Simulation summary

the aqueous conversion of [Zr(C4H2O4)(OH)2(H2O)2] (distorted octahedral, singlet, ligand bound by 2 carboxyl O) to [Zr(C4H3O4)(OH)3(H2O)2] (octahedral, singlet, ligand bound by 1 carboxyl O, protonated at carboxyl O) (balanced by liquid water; ligand, in any protonation state: maleate) was studied in PBE0-D3(BJ)/SMD//B3LYP-D4 with no outer waters (remark: not checked against measurements), where its standard Gibbs energy change (ΔG°, 25 °C) equals 1.3 kJ/mol. Within PBE0-D3(BJ)/SMD//B3LYP-D4 with no outer waters, the aqueous conversion of [Fe(C6H9N3O2)(OH)(H2O)3]²⁺ (octahedral, sextet, ligand bound by 1 carboxyl O and 1 ring N, protonated at amine N and ring N) to [Fe(C6H10N3O2)(OH)2(H2O)3]²⁺ (octahedral, sextet, ligand bound by 1 carboxyl O, protonated at amine N and ring N ×2) (balanced by liquid water; ligand, in any protonation state: L-histidinate) (remark: not checked against measurements) is found to have a standard Gibbs energy change (ΔG°, 25 °C) of 0.3 kJ/mol. the aqueous conversion of [V(C3H2O4)(H2O)4]⁺ (octahedral, triplet, ligand bound by 2 carboxyl O) to [V(C3H3O4)(OH)(H2O)4]⁺ (octahedral, triplet, ligand bound by 1 carboxyl O, protonated at carboxyl O) (balanced by liquid water; ligand, in any protonation state: malonate) was studied in ωB97M-V/SMD//B3LYP-D4 with no outer waters (remark: not checked against measurements), where its standard Gibbs energy change (ΔG°, 25 °C) equals 16.0 kJ/mol. Within PBE0-D3(BJ)/SMD//B3LYP-D4 with no outer waters, the aqueous conversion of [Y(H2PO4)2(H2O)6]⁺ (square antiprismatic, singlet, ligand bound by 2 phosphoryl O, protonated at phosphoryl O ×4) to [Y(H2PO4)2(H2O)5]⁺ (dodecahedral, singlet, ligand bound by 2 phosphoryl O and 1 phosphoryl OH, protonated at coordinated phosphoryl O and phosphoryl O ×3) (balanced by liquid water; ligand, in any protonation state: phosphate) (remark: not checked against measurements) is found to have a standard Gibbs energy change (ΔG°, 25 °C) of 13.4 kJ/mol.